Calculated properties

Crystal  Symmetry  Case  measured  Theory  Result
LiHS  Pmc21  Sb substituting for S (site 1 of 2), 1 in 8  -  vdW-DF  total spin moment per cell 1 Bohr magnetons; maximum spin magnetic moment on a single atom 0.608 Bohr magnetons
B1 ZrC (001) surface  -  18.7 Å thin film  ZrC (Fm-3m): mean surface energy 0.9 J/m²  DFT-PBEsol  E_surf 1.81 J/m^2
ZrSnSe4  P2/m  sheet, 2 layers  -  DFT (LDA)  cleavage energy Ecl 0.27 J/m^2
C49-TiSi₂ (001) surface  -  7.2 Å thin film  -  DFT-PBEsol  electronic density of states near the Fermi level (within about 0.2 eV) 0.458 states/eV per atom
α-TiCl₃  #148  -  -  rev-vdW-DF2  computed VBM–CBM gap 0.00 eV
Hf₂ZrC₃ (10-10) surface  #164  8.5 Å thin film  -  DFT-r2SCAN  electronic density of states near the Fermi level (within about 0.2 eV) 0.608 states/eV per atom
α-SnO  P4/nmm  neutral Li interstitial, under -0.75% of biaxial strain in the (001) plane, 32-atom cell  -  vdW-DF  electronic density of states near the Fermi level (within about 0.4 eV) 0.065 states/eV per atom
WTiSiGe  #25  neutral vacancy on the Ge sublattice (V_{Ge}) (next to 2 Ge, 4 Si, 4 Ti and 2 W), 32-atom supercell, referenced to the pure elements  -  DFT-PBEsol  E_form 2.35 eV